Computed values

LuYH2O2S2 (Pm), +1.2% (001) biaxial strain by r²SCAN → hole effective mass (harmonic mean over directions) 1.062 mₑ, median optical transition energy 7.210 eV, strain energy Es 1.763 meV atom⁻¹, ⟨σ∥⟩ (tension positive) 1.764 GPa
inverse perovskite Sr3GeO (Pnma), +0.75% (001) biaxial strain by GGA-PBEsol → hole effective mass (harmonic mean over directions) 0.142 mₑ, strain energy Es 0.737 meV atom⁻¹, ⟨σ∥⟩ (tension positive) 0.673 GPa
palmierite-type Nb2Ba3O8 by LDA (remark: doubtful) → hole effective mass (harmonic mean over directions) 2.314 mₑ
GaScH4F2 (I4/mmm) by r²SCAN (remark: doubtful) → hole effective mass (harmonic mean over directions) 0.531 mₑ
CsNa2VO4 (I-42m) by SCAN+rVV10 (remark: doubtful) → hole effective mass (harmonic mean over directions) 2.039 mₑ
B6As5Sb (Pm) by GLLB-SC → hole effective mass (harmonic mean over directions) 0.243 mₑ
GeTiO4 (C2), keeping the GeSiO4 lattice by LDA (remark: doubtful) → hole effective mass (harmonic mean over directions) 4.024 mₑ
GaInLi2S4 (I-42m) by LMBJ (remark: doubtful) → hole effective mass (harmonic mean over directions) 0.910 mₑ